Calculated properties

Ga2ZnPdSr [I-4m2, no. 119] by r2SCAN meta-GGA → imaginary part of the interband dielectric function at 3 eV 7.1, imaginary part of the interband dielectric function at 5 eV 5.8
Sn6As2Te3S [C2/m] by r2SCAN+rVV10 → imaginary part of the interband dielectric function at 0.5 eV 55, imaginary part of the interband dielectric function at 0.75 eV 15, imaginary part of the interband dielectric function at 1 eV 11, imaginary part of the interband dielectric function at 1.25 eV 25, imaginary part of the interband dielectric function at 1.5 eV 51, imaginary part of the interband dielectric function at 2 eV 46
TaNbMo2 [Fm-3m] by r2SCAN meta-GGA → imaginary part of the interband dielectric function at 0.5 eV 49, imaginary part of the interband dielectric function at 0.75 eV 32, imaginary part of the interband dielectric function at 1 eV 28, imaginary part of the interband dielectric function at 1.25 eV 27, imaginary part of the interband dielectric function at 1.5 eV 23, imaginary part of the interband dielectric function at 2 eV 17
In2Cu2PtPdTi2 [P-4m2, no. 115] by r2SCAN meta-GGA → imaginary part of the interband dielectric function at 3 eV 15, imaginary part of the interband dielectric function at 5 eV 11
Cd3AgCa4 [R-3m, no. 166] by r2SCAN meta-GGA → imaginary part of the interband dielectric function at 3 eV 6.8, imaginary part of the interband dielectric function at 5 eV 2.9
ZnRhSr3 [Pmmn, no. 59] by r2SCAN meta-GGA → imaginary part of the interband dielectric function at 3 eV 6.5, imaginary part of the interband dielectric function at 5 eV 2.2
Ga2Au5Ca2 [P4/mmm, no. 123] by r2SCAN meta-GGA → imaginary part of the interband dielectric function at 0.5 eV 73, imaginary part of the interband dielectric function at 0.75 eV 61, imaginary part of the interband dielectric function at 1 eV 34, imaginary part of the interband dielectric function at 1.25 eV 27, imaginary part of the interband dielectric function at 1.5 eV 21, imaginary part of the interband dielectric function at 2 eV 13
Heusler AlPd2Sc by r2SCAN meta-GGA → imaginary part of the interband dielectric function at 3 eV 7.0, imaginary part of the interband dielectric function at 5 eV 7.9
GaZn8Mg3 [R3m, no. 160] by r2SCAN meta-GGA → imaginary part of the interband dielectric function at 3 eV 8.7, imaginary part of the interband dielectric function at 5 eV 1.6
ScWMo [Imma] by r2SCAN meta-GGA → imaginary part of the interband dielectric function at 3 eV 15, imaginary part of the interband dielectric function at 5 eV 12
Zn6Au6Ca [Immm, no. 71] by r2SCAN meta-GGA → imaginary part of the interband dielectric function at 3 eV 6.4, imaginary part of the interband dielectric function at 5 eV 5.3
Be2AuPt3 [P4/mmm, no. 123] by r2SCAN meta-GGA → imaginary part of the interband dielectric function at 3 eV 11, imaginary part of the interband dielectric function at 5 eV 5.8